Calculated properties

According to vdW-DF3-opt2, H$_{i}^{0}$ in AlTa$_{2}$ZrC$_{2}$ (space group P6$_{3}$/mmc) (48-atom cell, from the pure elements) (remark: doubtful: it includes the strain energy of another functional's geometry) has a formation energy of 0.22 eV.
At the HSE06+D3(BJ) level, a neutral Se vacancy (site 3 of 6) in ZrTiSe3Te (space group Pm) (24-atom cell, from the pure elements) (remark: doubtful: it includes the strain energy of another functional's geometry) shows a formation energy of 4.04 eV.
According to vdW-DF-cx, Zn$_{Pt}^{0}$ in ZnCuPt$_{2}$ (space group P4/mmm) (32-atom cell, from the pure elements) (remark: doubtful: it includes the strain energy of another functional's geometry) has a formation energy of -0.28 eV.
At the GGA-PBEsol level, Va$_{Cu}^{0}$ (site 2 of 4) in Cu$_{9}$Pd$_{2}$Pt (space group P4/mmm) (48-atom cell, from the pure elements) shows a formation energy of 1.43 eV.
According to r2SCAN+D3(BJ), Va$_{O}^{0}$ (next to 1 Ca and 1 Sn) in Sn$_{2}$CaBa$_{3}$O$_{9}$ (space group P$\bar{3}$m1) (30-atom cell, from the pure elements) has a formation energy of -0.29 eV.
According to GGA-PBEsol, a neutral Mn vacancy (site 1 of 4) in Mn13Si3 (space group Pm-3m) (32-atom cell, Si-rich) (remark: doubtful) has a formation energy of 1.60 eV.
According to r²SCAN, B$_{i}^{0}$ in Ti$_{4}$BTe$_{2}$ (space group I4/m) (28-atom cell, from the pure elements) has a formation energy of 0.04 eV.
At the optPBE-vdW level, Va$_{Ca}^{0}$ (next to 12 Au and 4 Sn) in Sn$_{3}$Au$_{8}$Ca$_{3}$ (space group P$\bar{1}$) (28-atom cell, from the pure elements) (remark: doubtful: it includes the strain energy of another functional's geometry) shows a formation energy of 2.82 eV.
At the MACE-MPA-0 (machine-learned potential) level, Va$_{Nb}^{0}$ in AlAuNb (space group P$\bar{6}$m2) (36-atom cell, from the pure elements) shows a formation energy of 1.06 eV.
At the HSE level, Va$_{Fe}^{0}$ in ordered FeGa$_{0.5}$Al$_{0.5}$ (space group Fm$\bar{3}$m) (32-atom cell, from the pure elements) (remark: doubtful: it includes the strain energy of another functional's geometry) shows a formation energy of -4.36 eV.
According to r2SCAN+rVV10, a neutral Sn-on-Pt antisite in ScPtNiSn (space group F-43m) (32-atom cell, from the pure elements) (remark: doubtful: it includes the strain energy of another functional's geometry) has a formation energy of 2.57 eV.
At the GGA-PBEsol level, a neutral Se vacancy (next to 1 Ag and 3 Sn) in Ag2CoSn3Se8 (space group R-3m) (28-atom cell, from the pure elements) shows a formation energy of 1.39 eV.
According to HSE, Va$_{Rh}^{0}$ in Zn$_{3}$AgRh$_{2}$ (space group P4/mmm) (24-atom cell, from the pure elements) (remark: doubtful: it includes the strain energy of another functional's geometry) has a formation energy of 1.33 eV.
At the r2SCAN+D3(BJ)-ATM+SOC level, Va$_{Nb}^{0}$ in NbZrSb (space group Pnma) (24-atom cell, from the pure elements) (remark: doubtful: it includes the strain energy of another functional's geometry) shows a formation energy of 1.40 eV.
According to r²SCAN, a neutral S vacancy (next to 1 Mo and 2 W) in WMo3S2Se6 (space group Pm) (24-atom cell, from the pure elements) (remark: doubtful: it includes the strain energy of another functional's geometry) has a formation energy of 3.57 eV.
At the r²SCAN level, Va$_{Sn}^{0}$ (site 3 of 4) in Bi$_{2}$Sn$_{4}$Cu$_{5}$Au (space group P3m1) (36-atom cell, from the pure elements) shows a formation energy of 1.34 eV.
According to r²SCAN, Va$_{Ca}^{0}$ (site 1 of 2) in SnZrCa$_{2}$N$_{4}$ (space group P2/m) (32-atom cell, from the pure elements) has a formation energy of 6.11 eV.
According to rev-vdW-DF2, a neutral B vacancy in NbBSe (space group R-3m) (24-atom cell, from the pure elements) has a formation energy of 2.39 eV.
At the r2SCAN+rVV10 level, a neutral O vacancy in BaP2O4H4 (space group Ccce) (44-atom cell, from the pure elements) (remark: doubtful: it includes the strain energy of another functional's geometry) shows a formation energy of 4.59 eV.
According to optB86b-vdW, a neutral N vacancy (site 5 of 5) in Ga3Al3N5P (space group Pm) (24-atom cell, from the pure elements) (remark: doubtful: it includes the strain energy of another functional's geometry) has a formation energy of 4.04 eV.
At the r²SCAN level, Va$_{Hg}^{0}$ in HgBa$_{2}$Sb$_{2}$ (space group Cmc2$_{1}$) (30-atom cell, from the pure elements) (remark: doubtful) shows a formation energy of 1.66 eV.
According to GGA-PBEsol, Va$_{Nb}^{0}$ in NbTi$_{4}$C$_{3}$N$_{2}$ (space group R$\bar{3}$m) (40-atom cell, from the pure elements) has a formation energy of 6.25 eV.
According to GGA-PBEsol, Va$_{In}^{0}$ (site 2 of 4) in GaIn$_{2}$As$_{3}$ (space group Pm) (24-atom cell, from the pure elements) (remark: doubtful) has a formation energy of 3.08 eV.
According to DFT-LDA, a neutral Cu-on-Al antisite in ZrCuAl (space group P-6m2) (36-atom cell, from the pure elements) (remark: doubtful: it includes the strain energy of another functional's geometry) has a formation energy of 1.38 eV.
At the GGA-PBEsol level, a neutral Te vacancy (site 2 of 7) in HgZn7SeTe7 (space group Pm) (32-atom cell, from the pure elements) shows a formation energy of 2.94 eV.
At the GGA-PBEsol level, Va$_{Mo}^{0}$ (site 2 of 3) in Mo$_{3}$TiSe$_{4}$Te$_{4}$ (space group P3m1) (36-atom cell, from the pure elements) (remark: doubtful: it includes the strain energy of another functional's geometry) shows a formation energy of 3.94 eV.
At the SevenNet-l3i5 (machine-learned potential) level, Va$_{Pd}^{0}$ (site 2 of 3) in NiPd$_{3}$Ge$_{4}$ (space group Pm) (32-atom cell, from the pure elements) shows a formation energy of 1.22 eV.
According to r²SCAN, a neutral Mg vacancy (next to 1 S and 3 Te) in MgZn3S2Te2 (space group P3m1) (48-atom cell, from the pure elements) has a formation energy of 3.03 eV.
According to GGA-PBEsol, a neutral Sn-on-Ge antisite in GeSi2C2Sn (space group P63mc) (36-atom cell, from the pure elements) has a formation energy of 1.42 eV.
According to r2SCAN+rVV10, a neutral Pd-on-Au antisite in CrPdAu2 (space group P4/mmm) (32-atom cell, from the pure elements) (remark: doubtful: it includes the strain energy of another functional's geometry) has a formation energy of -0.05 eV.
At the DFT-LDA level, a neutral vanadium antisite on the indium site in VInMg$_{2}$O$_{6}$ (space group R3) (40-atom cell, from the pure elements) (remark: doubtful: it includes the strain energy of another functional's geometry) shows a formation energy of -2.21 eV.
According to TPSS, Va$_{Pb}^{0}$ (site 4 of 4) in Pb$_{7}$Se$_{6}$Te (space group P$\bar{1}$) (28-atom cell, from the pure elements) (remark: doubtful: it includes the strain energy of another functional's geometry) has a formation energy of 2.18 eV.